Calculated properties

[transition-state theory on optB88-vdW//r2SCAN+rVV10] O-covered TiN(111) (1 ML O in the sites the next N layer would occupy), 1/3 of the O carrying H, reaction O-H* + Ru(PhEt)(Et-chd) → O-Ru(Et-chd)(PhEt·H)* (Ru(PhEt)(Et-chd) = (1-ethyl-1,4-cyclohexadiene)(ethylbenzene)ruthenium), 0.93 nm² surface unit cell, gas-phase pressure of 10 Pa (remark: r2SCAN+rVV10 missed its lab check on sticking probabilities; a higher saddle may lie on the way; a structure isn't fully relaxed; crowded by its periodic images; with estimated vibrations): log k (base 10, k in s⁻¹) for the surface reaction from the adsorbed state at 250 °C = -2.2
[transition-state theory on optB88-vdW//r2SCAN+rVV10] amorphous HfO2 with 6.7 OH per nm², reaction O-[C3H9Si]* + InMe3 → O-InMe2* + [C3H9Si]Me (InMe3 = trimethylindium) at a full inhibitor layer of (dimethylamino)trimethylsilane (bound by SiMe3(NMe2) + H* → SiC3H9* + C2H7N; 2.5 per nm²), 1.19 nm² cell, gas at 10 Pa (remark: not checked against measurements; from a constrained structure, not a true saddle; one patch of a glass that a learned potential made; with estimated vibrations): log k (base 10, k in s⁻¹) for the surface reaction from the adsorbed state at 250 °C = -2.8
[transition-state theory on rev-vdW-DF2//r2SCAN+rVV10] bare Cu(111), reaction Ir(MeCp)(chd) → Ir(chd)* + MeCp* (Ir(MeCp)(chd) = (1,3-cyclohexadiene)(methylcyclopentadienyl)iridium) at a full inhibitor layer of aniline (bound by aniline → C6H6N* + ½ H2; 5.4 per nm²), less one molecule per cell,, 1.48 nm² cell, gas at 10 Pa (remark: not checked against measurements; a surface atom is drawn up, over an unknown barrier; from a constrained structure, not a true saddle; the inhibitors move aside, over an unknown barrier; with estimated vibrations): log k (base 10, k in s⁻¹) for the surface reaction from the adsorbed state at 250 °C = -16.4
[transition-state theory on optB88-vdW//r2SCAN+rVV10] W(110) (clean surface), reaction HfCp(OMe)3 → Hf(C5H5)(OMe)2* + OMe* (HfCp(OMe)3 = (cyclopentadienyl)trimethoxohafnium) at a full inhibitor layer of aniline (bound by aniline → C6H6N* + ½ H2; 2.7 per nm²), 1.48 nm² surface unit cell, gas-phase pressure of 10 Pa (remark: not checked against measurements; from a constrained structure, not a true saddle; with estimated vibrations): log k (base 10, k in s⁻¹) for the surface reaction from the adsorbed state at 250 °C = -21.3
[transition-state theory on HSE06-D3(BJ)//r2SCAN+rVV10] amorphous SiO2 with 4.1 OH per nm², reaction Ir(MeCp)(chd) → Ir(MeCp)* + chd (Ir(MeCp)(chd) = (1,3-cyclohexadiene)(methylcyclopentadienyl)iridium), 1.45 nm² cell, gas at 10 Pa (remark: r2SCAN+rVV10 missed its lab check on sticking probabilities; one patch of a glass that a learned potential made; the products lie above the transition state; the slab has a lower form; with estimated vibrations): log k (base 10, k in s⁻¹) for the surface reaction from the adsorbed state at 250 °C = -8.4
[transition-state theory on rev-vdW-DF2//r2SCAN+rVV10] Ru(0001) + (2×2)-O_hcp at θ = 1/4, reaction Hf(MeCp)2Me(OMe) → Hf(MeCp)2Me* + OMe* (Hf(MeCp)2Me(OMe) = methoxo(methyl)bis(methylcyclopentadienyl)hafnium), 1.01 nm² surface unit cell, gas-phase pressure of 10 Pa (remark: this method missed its lab check on sticking probabilities; a lower path may exist; crowded by its periodic images; with estimated vibrations): log k (base 10, k in s⁻¹) for the surface reaction from the adsorbed state at 250 °C = 7.4
[transition-state theory on rev-vdW-DF2//r2SCAN+rVV10] a-Si3N4 with an areal density of 4.3 per nm² for NH2 and 4.3 per nm² for NH, reaction N-[C6H12BO2]* + HfCl4 → N-HfCl3* + [C6H12BO2]Cl at a full inhibitor layer of pinacolborane (bound by HBpin + H* → BC6H12O2* + H2; 1.7 per nm²), 1.16 nm² surface unit cell, gas-phase pressure of 10 Pa (remark: not checked against measurements; an unconfirmed saddle; its edge-sharing tetrahedra may be unusually reactive; one patch of a glass that a learned potential made; the slab has a lower form; with estimated vibrations): log k (base 10, k in s⁻¹) for the surface reaction from the adsorbed state at 250 °C = -3.4